First-principles data

The W interstitial (Wᵢ) in alpha-Al₂O₃ (R3̄c) (growth conditions chosen to minimise the dopant's formation energy, W chemical potential 0 eV referenced to the element) was studied in r2SCAN with HSE06 band edges (remark: a lower state may be missing; an unsure finite-size correction; the guest may have taken a host atom's site; not checked against measurements), where its formation energy with Fermi level at valence band top (charge +5) equals -7.53 eV, its formation energy with Fermi level at valence band top (charge +4) equals -5.55 eV, its formation energy with Fermi level at valence band top (charge +3) equals -2.42 eV and its formation energy with Fermi level in mid gap equals 9.75 eV.
Within ωB97M-V/SMD//B3LYP-D4, aqueous-phase Si–N bond scission by F⁻/NH₄⁺ in the SiN_x model cluster Si(OH)₃-N(SiH₃)₂ (associative mechanism, 3 additional explicit waters, preformed etchant complex at 1 mol/L) (remark: this method missed its lab check; ωB97M-V's Si-N barriers are far below those from measured etch rates) is found to have a Gibbs energy barrier at 25 °C (largest rise from the reactants or any minimum reached first) of 56.8 kJ/mol and a log10 of the Eyring rate per bond in s⁻¹ (25 °C, 1 mol/L of preassociated etchant) of 2.8.
Ni(111) with adsorbed BHOC(CH₃)(CHC(CH₃)(O)) was studied in optB88-vdW//rev-vdW-DF2 (remark: the same calculation in rev-vdW-DF2 missed its lab check), where its formation energy (against BH3(g), H2O(g), CH4(g) and H2(g)) equals 2.16 eV.
pseudomorphic Cu/Fe(110) (3 monolayers) was studied in r2SCAN+rVV10, where its work function equals 4.78 eV, its shortest distance from the first layer to substrate Fe equals 2.49 Å, its Bader charge per atom of the first layer equals -0.10 e, its magnitude of the top layer's Hirshfeld spin moment per atom equals 0.01 μB and its top layer's d-band centre relative to the Fermi level equals -2.54 eV.
the gas-phase dissociative electron attachment e⁻ + WCl5(NCMe) → WCl4(NCMe) + Cl⁻ (NCMe: acetonitrile) was studied in B2GP-PLYP-D3(BJ)//ωB97X-D3(BJ) (remark: not checked against measurements), where its thermochemical threshold energy at 0 K equals -0.80 eV.
Si–O bond cleavage in SiF₃-OPO(OH)₂ (a cluster model of phosphosilicate glass) by HF₂⁻ in aqueous solution (explicit solvation by 3 further H2O, 1 mol dm⁻³ etchant, associative mechanism as an alternative to the lowest route found) was studied in LC-ωPBE-D3(BJ)/SMD//B3LYP-D4 (remark: this method missed its lab check), where its Gibbs energy barrier at 25 °C (largest rise from the reactants or any minimum reached first) equals 35.9 kJ/mol.
the fragmentation of surface-bound Al(CH₃CH(CH₃)O)Cl into AlCl and CH₃CH(CH₃)O adsorbates on the aluminum-terminated (110) facet of Al₃Ti was studied in r2SCAN+rVV10//rev-vdW-DF2 (remark: the same calculation in rev-vdW-DF2 missed its lab check; the saddle has no imaginary mode on a rigid slab), where its activation barrier from the adsorbed reactant equals 0.74 eV.
gaseous BHF (name: fluorohydridoboron) was studied in binary-encounter-Bethe (BEB) theory on Hartree-Fock orbitals with an ωB97M-V threshold (remark: not checked against measurements), where its peak total electron-impact ionization cross section equals 3.17 Å² and its electron energy at the peak of the ionization cross section equals 88 eV.
The 11 O atoms (those within 4 Å of the defect) at an O vacancy holding one H (charge +1; as H on metal; the missing O was bonded to 1 In and 2 Ga; nearest metals Zn at 2.0 Å, In at 2.3 Å, Ga at 2.7 Å, Ga at 3.1 Å and Ga at 3.4 Å) in amorphous In-Ga-Zn-O (In:Ga:Zn = 1:4:1) was studied in r2SCAN meta-GGA (remark: not checked against measurements; a learned potential made the glass; includes a lasting rearrangement of the glass; without the cell's charged background, about 0.2 eV higher per unit of positive charge), where its mean initial-state O 1s binding-energy shift (relative to the same atoms without the defect) equals 0.04 eV.
Within r2SCAN+rVV10, P42/nmc tetragonal Hf₀.₅Zr₀.₅O₂, Gd on 6.25% of cation sites, compensating O vacancies on 1.56% of O sites (coherent with the (111) plane of the polar phase at +2% biaxial strain, in its own most stable orientation, one SQS supercell (Hf₁₅Zr₁₅Gd₂O₆₃)) (remark: not checked against measurements; the tetragonal cell is distorted, and is tetragonal only on average) is found to have a mean optical permittivity of 4.80.
Within ωB97M-V//ωB97X-D3(BJ), gaseous WCl5(OMe2)⁺ (cation of: pentachloro(dimethyl ether)tungsten) is found to have a ground-state spin multiplicity of 1.
Within PW6B95-D3(BJ)//ωB97X-D3(BJ), the gas-phase abstraction SiH4 + H → SiH3 + H2 is found to have a reaction enthalpy at 298 K of -50.2 kJ/mol.